r2SCAN+rVV10 run on hydroxylated α-cristobalite SiO2(101) with 4.9 single silanols per nm², reaction O-Co(acac)2* + H2O → O-Co(OH)(acac)* + Hacac (co-reactant's ligand exchange; following O-H* + Co(acac)3 → O-Co(acac)2* + Hacac; the grafted Co is bonded to one O and one OH of the surface), cell cross-section 1.63 nm² parallel to the surface finished: zero-point vibrational energy (ZPVE) correction to the barrier height, measured from the adsorbed state = -0.06 eV
r2SCAN+rVV10 run on Ge(100)-(2×1) with one OH and one H per dimer, all OH on the same side of the dimer row, reaction O-H* + Ta(NMe2)5 → O-Ta(NMe2)4* + HNMe2 (first ligand exchange), cell cross-section 1.28 nm² parallel to the surface finished: zero-point vibrational energy (ZPVE) correction to the barrier height, measured from the adsorbed state = -0.06 eV, zero-point energy correction to the transition-state energy relative to the separated reactants = -0.03 eV, zero-point vibrational contribution to ΔE_ads in the pre-reaction state = 0.03 eV, zero-point vibrational energy (ZPVE) correction to the reaction energy between separated reactants and separated products = 0.02 eV
r2SCAN+rVV10 run on silicon (100) surface in the 2×1 reconstruction with one chlorine atom at each end of every dimer, etch step (*Si)2(*SiCl)SiCl + CF3(g) → (*Si)(*SiCl)SiCl(CF3) + *Si• (CF3• breaking the Si-Si back bond), computational cell spanning 1.18 nm² in the surface plane finished: ZPE correction to E_a (adsorbed state → TS) = -0.01 eV, ZPE correction to the transition-state energy relative to the separated reactants = 0.01 eV, vibrational zero-point correction to ΔE_ads of the unreacted molecule = 0.02 eV, ZPE(product) − ZPE(separated reactants) = 0.03 eV